Computed values

Crystal; Symmetry; Case; Method; Result
W2VSnS8; Cm; Mo substituting for W (site 1 of 2), 1 in 4; DFT-LDA; density of states within about 0.4 eV of the Fermi level 0.481 states/eV per atom
RaCd2P2; No. 164; -; PET-MAD-S 1.6 (machine-learned potential); "elastic constant C44 17.29 GPa; Poisson's ratio (Hill average) 0.289; longitudinal speed of sound in a polycrystal 3.617 km/s; transverse speed of sound in a polycrystal 1.971 km/s; elastic Debye temperature 217.7 K"